- hexagonal C6O3N6 in P6_3/m, carbon-site silicon: the study of a defect in HSE06 (with r²SCAN+rVV10's lattice and size correction) HSE06 donor charge transition level below the conduction band minimum 3.54 eV, ionisation energy of the defect's deepest level with respect to the nearer band edge (HSE06) 0.09 eV
- β-trisilicon tetranitride, nitrogen-site sulfur: the study of a defect in HSE06 (with r²SCAN's lattice and size correction) HSE06 donor charge transition level below the conduction band minimum 1.84 eV, HSE06 acceptor ionisation energy of the defect, measured from the top of the valence band 3.93 eV, ionisation energy of the defect's deepest level with respect to the nearer band edge (HSE06) 1.84 eV
- tetracalcium phosphate (TetCP), calcium-site indium: the study of a defect in HSE06 (with r²SCAN's lattice and size correction) HSE06 donor charge transition level below the conduction band minimum 2.62 eV, HSE06 acceptor ionisation energy of the defect, measured from the top of the valence band 3.68 eV, ionisation energy of the defect's deepest level with respect to the nearer band edge (HSE06) 2.62 eV
- monoclinic lanthanum aluminum oxide LaAl3O6 in C2/c, aluminum-site tin: the study of a defect in HSE06 (with r²SCAN's lattice and size correction) HSE06 donor charge transition level below the conduction band minimum 2.33 eV, HSE06 acceptor ionisation energy of the defect, measured from the top of the valence band 3.38 eV, ionisation energy of the defect's deepest level with respect to the nearer band edge (HSE06) 2.33 eV
- trigonal barium tetragermanate in P321, germanium-site aluminum: the study of a defect in HSE06 (with r²SCAN's lattice and size correction) HSE06 donor charge transition level below the conduction band minimum 4.46 eV, HSE06 acceptor ionisation energy of the defect, measured from the top of the valence band 1.00 eV, ionisation energy of the defect's deepest level with respect to the nearer band edge (HSE06) 1.00 eV
- tetragonal zinc beryllium telluride ZnBeTe2 in P-4m2, zinc-site molybdenum: the study of a defect in HSE06 (with r²SCAN+rVV10's lattice and size correction) HSE06 donor charge transition level below the conduction band minimum 1.24 eV, HSE06 acceptor ionisation energy of the defect, measured from the top of the valence band 1.93 eV, ionisation energy of the defect's deepest level with respect to the nearer band edge (HSE06) 1.24 eV
- ZnBe2Se3 in Cc, Rh on Zn's site: the study of a defect in HSE06 (with r²SCAN's lattice and size correction) HSE06 donor charge transition level below the conduction band minimum 2.80 eV, HSE06 acceptor ionisation energy of the defect, measured from the top of the valence band 1.60 eV, ionisation energy of the defect's deepest level with respect to the nearer band edge (HSE06) 1.60 eV
- 2H-MoS2 in P63/mmc, interstitial Ni: the study of a defect in HSE06 (with r²SCAN+rVV10's lattice and size correction) HSE06 donor charge transition level below the conduction band minimum 0.97 eV, ionisation energy of the defect's deepest level with respect to the nearer band edge (HSE06) 0.49 eV